According to a mean-field microkinetic model on r²SCAN+rVV10//rev-vdW-DF2 (worse than guessing on published processes), thermal ALD of ZrSi$_{2}$ on Si-terminated ZrSi$_{2}$(021) (setting with c < a < b) by sequential exposure to ZrF$_{4}$ and then SiH$_{2}$Cl$_{2}$ (doses: 10 Pa for 2 s then 100 Pa for 10 s, with 5 s purges) (remark: this model missed its lab check; some by-products' volatility is assumed; no growth of ZrSi2, with solid ZrF4 favoured; that may be false, as this functional puts deposition too far uphill) has a net Si growth per cycle (100 °C) of 0.00 atoms/nm² and a net Zr growth per cycle (100 °C) of 0.00 atoms/nm².
At the level of a mean-field microkinetic model on RPBE//rev-vdW-DF2 (worse than guessing on published processes), thermal atomic layer deposition of Ti$_{5}$Si$_{3}$ from TiCl$_{4}$, followed by SiHCl$_{3}$ and then H$_{2}$, on the mixed Si/Ti-terminated Ti$_{5}$Si$_{3}$(0001) surface (doses: 10 Pa for 2 s then 100 Pa for 10 s then 100 Pa for 10 s, with 5 s purges) (remark: this model missed its lab check; some by-products' volatility is assumed; etching; that may be false, as this functional puts deposition too far uphill; the amount may depend on the film's assumed reach) shows a net Si growth per cycle (300 °C) of -5.6 atoms/nm², a net Ti growth per cycle (300 °C) of -9.4 atoms/nm², a net Si growth per cycle (400 °C) of -5.6 atoms/nm² and a net Ti growth per cycle (400 °C) of -9.4 atoms/nm².